Simulation summary

Within r²SCAN, the complex formed by a substitutional F impurity at the O site and a N vacancy defect in sinoite (disilicon dinitride oxide) (remark: F_O–v_N can rearrange into a lower defect; v_N(0) can rearrange into a lower defect; v_N can rearrange into a lower defect) is found to have a binding energy (positive if they attract) (F_O(-1) + v_N(0) → F_O–v_N(-1)) of 1.33 eV. A neutral O vacancy defect in Ge₃Sb₄O₁₂ (space group I4̄3d, no. 220) (O-rich) was studied in r²SCAN, where its formation energy equals 3.5 eV. The complex formed by a substitutional Mg impurity at the Si site and a substitutional O impurity at the N site in β-silicon nitride was studied in HSE (remark: the host may rearrange around Mg_Si–O_N(-3); the host may rearrange around O_N(-1)), where its binding energy (positive if they attract) (Mg_Si(-2) + O_N(-1) → Mg_Si–O_N(-3)) equals -0.51 eV. Within r²SCAN, the (100) surface of Fe2Pd3Au (space group P4/mmm) (ending in half a plane of Pd over Fe2Au) is found to have a moment within spheres of topmost atoms (Pd) of 0.30 μB and a moment within spheres of topmost atoms (Fe) of 3.35 μB. Within r²SCAN, the (123̄2) surface of AlCr₃VS₈ (space group R3m, no. 160) (terminated by CrS₂ (out of CrVS₄), with CrS₂ (out of Cr₂S₃) and Al beneath, from the bulk band edges) is found to have an ionization potential of 5.9 eV. A neutral O vacancy defect in SrGeTeO₆ (space group P312, no. 149) (O-rich) was studied in r²SCAN, where its unrelaxed formation energy equals 4.24 eV and its change of net moment equals 0.0 μB. The dilute limit of Mn doping in La₃Ni₃Zn (space group Cmcm, no. 63) was studied in r²SCAN (remark: it replaces Zn; with a chemical potential of -0.55 eV for the replaced atom), where its heat of solution from its element equals 0.14 eV. Within r²SCAN, a neutral Mg vacancy defect in Bi₂Mg₄O₉ (space group P3̄c1, no. 165) (site 4d at 1/3 2/3 0.31, Mg-rich) is found to have a formation energy of 9.5 eV.